Simulation summary

We ran SevenNet-0 (machine-learned potential) on Zr2CO (space group R-3m) (-0.5% uniaxial strain along [0001]) and found that its volume is 12.7 Å^3/atom.
When Cs2RbIrH6 (space group Fm-3m) is calculated with DFT-r2SCAN, the cell length a is 8.945 angstrom, the density is 5.100 g/cm^3, the mean nearest-neighbour (NN) spacing is 2.099 angstrom and the mean Cs–neighbor distance (12 nearest neighbors) is 3.211 angstrom.